According to r2SCAN+rVV10 on rescaled rev-vdW-DF2 geometries, Ag in place of one Ni atom 4.3 Å below the Al-terminated NiAl(100) surface (remark: the same calculation in rev-vdW-DF2 missed its lab check on pure metals; the clean slab may be magnetic; run without spin, though it may be magnetic) has an E$_{sub}$ (Ag from Ag(s), Ni to FM Ni(s)) of 1.86 eV.

According to r2SCAN ΔSCF, the carbon-strontium pair (C$_\text{O}$–Sr$_\text{Hf}$) in monoclinic HfO$_2$ (charge +2, on the O site with 3 Hf at 2.04 to 2.14 Å, atom: C with 2 O at 1.30 to 1.35 Å and 2 Hf at 2.38 to 2.58 Å, part of the defect) (remark: such values missed their lab check) has a C 1s initial-state CLS vs. C_i (q = +4) of -3.15 eV.

According to LAK on r2SCAN geometries, an O atom (bonded to 1 In and 2 Ga; 2.73 Å from the defect) at interstitial H (charge -1; as H on metal; nearest metals Ga at 1.6 Å, In at 2.1 Å, Ga at 2.8 Å, Ga at 2.8 Å and Ga at 2.8 Å) in amorphous In-Ga mixed oxide with a molar In-to-Ga ratio of 1:2 (remark: such values missed their lab check; a learned potential made the glass; usually not the lowest form at this charge) has a C_Q (e²qQ/h) of ¹⁷O of 2.87 MHz.

At the PW6B95-D3(BJ)//ωB97X-D3(BJ) level, the gas-phase protolysis W((CH3)3CN)2(N(CH3)2)2 + HI → W((CH3)3CN)2(N(CH3)2)I + HN(CH3)2 (remark: the same calculation in ωB97M-V missed its lab check on transition metals' reaction enthalpies) shows a H(products) − H(reactants) at 298 K of -76.2 kJ/mol.

According to DFT-HSE06, the gallium-vacancy pair (Ga$_\text{Mg}$–V$_\text{Mg}$) in B1 MgO (most stable configuration of each charge state) (remark: not checked against measurements) has a V$_{rel}$ (q = +1, E$_F$ = VBM) of 0.9 Å^3 and a relaxation volume (charge state +1, electron reservoir at the CBM) of 11.2 Å^3.

According to r2SCAN+rVV10, the band of the twist of CH2 bonded to two C (mixed with the bend of CH bonded to two C and Ir; wag of CH2 bonded to two C; 5 modes per cell) at the reacting site after the step O-H* + Ir(EtCp)(cod) → O-Ir(cod)* + EtCpH (cod = 1,5-cyclooctadiene) on α-cristobalite SiO$_2$(101) slab bearing 4.9 single silanols (≡Si-OH) per square nanometer of surface (lateral cell size 1.6 nm²) (remark: such values missed their lab check in r2SCAN+rVV10; the product may have lower forms) has an ω$_{harm}$ (intensity-weighted mean) of 1209 cm^-1 and a harmonic wavenumber ν̃ of the deuterated analogue (D instead of H) of 913 cm^-1.

According to BEEF-vdW on rev-vdW-DF2 geometries, an ordered monolayer of the sulfonic acid C6H6O3S (R-SO3H → RSO3* + H*, R = phenyl, H* on a surface anion) on bare GaN(10-10) (2.43 molecules per nm², 2 per cell) (remark: this kind of calculation missed its lab check; such changes were mostly too negative) has a work function change upon coating (vacuum level shift, no band bending) of -0.52 eV.

At the binary-encounter-Bethe (BEB) theory on G0W0 levels//ωB97X-D3(BJ) level, gaseous As(NMe2)3 (name: tris(dimethylamino)arsine) (remark: not checked against measurements) shows a total ionization cross section at an incident electron energy of 50 eV of 29.0 Å², a total ionization cross section at an incident electron energy of 70 eV of 30.4 Å², a total ionization cross section at an incident electron energy of 100 eV of 29.4 Å², a total ionization cross section at an incident electron energy of 200 eV of 23.0 Å², a total ionization cross section at an incident electron energy of 500 eV of 13.4 Å² and a total ionization cross section at an incident electron energy of 1000 eV of 8.07 Å².

According to DFT-HSE06, the magnesium-fluorine pair (Mg$_\text{Si}$–F$_\text{i}$) in 4H-SiC (P6$_3$mc, hexagonal) (4H polytype, charge 0, spin 1/2, on the quasi-cubic site of Si, about Cs symmetry, nucleus: Si with 4 C at 1.85 to 1.90 Å, 1.85 Å from the atom with the most spin, mean of 2 alike) has a local spin population from Voronoi analysis of -0.001 electrons, a s-projected spin magnetization within the atom's PAW sphere of -0.003 electrons, a site-projected net spin of p character (PAW sphere) of -0.009 electrons and a d-projected spin magnetization within the atom's PAW sphere of 0.008 electrons.

At the PBE0-D3(BJ)/SMD//B3LYP-D4 level, F⁻ attack on a HfF$_3$-OHf(OH)$_3$ cluster representing HfO$_2$ with Hf–O bond rupture in aqueous medium (with 3 more explicit water molecules and 1 mol dm⁻³ etchant, entering group attaches to the metal first, not the most favourable route found) (remark: this method missed its lab check; the metal has fewer neighbors than in many solids, so may react far more easily than its film; the metal may hold too few waters; ωB97M-V's barriers on metals are below measured ones; forms with a further bridge, which can be much lower, were left out) shows a Δ‡G at 25 °C (greatest increase from the reactants or any preceding local minimum) of 65.8 kJ/mol.

At the RPBE//rev-vdW-DF2 level, the reaction HCHO* → CH2* + O* on Ir(111) precovered with 1.9 (EtCp) per nm² (1.61 nm² cell) (remark: the clean surface's cell may differ in width) shows a difference in gas-referenced transition-state energy between the covered and clean surfaces (covered − clean) of 0.45 eV.

At the r2SCAN+rVV10 level, the reaction Ga(CH3)2* + H* → GaCH3* + CH4(g) (elimination from an adsorbed fragment; the group's CH3 leaves with the other site's H, and its Ga atom bonds to that site) at two bonded surface atoms (Si-Ga(CH3)2 and Si-H) on otherwise hydrogen-terminated Si(110) surface (periodic cell with a 1.25 nm² cross section) shows a newly formed Ga–Si bond distance in the final state of 2.39 Å.